[r2SCAN meta-GGA] Pb2SmAl3O8 (Pn-3m): shear modulus = 50.8 GPa, Young's modulus = 132 GPa, Poisson ratio = 0.30, density = 5.98 g/cm³, hydrostatic bulk modulus = 108 GPa, universal anisotropy index = 0.64
[r2SCAN meta-GGA] Sr3MgIn2 (P4/mmm): colour CIELAB (L*) = 83, colour CIELAB (a*) = -1, colour CIELAB (b*) = 4, colour CIELAB (C*) = 4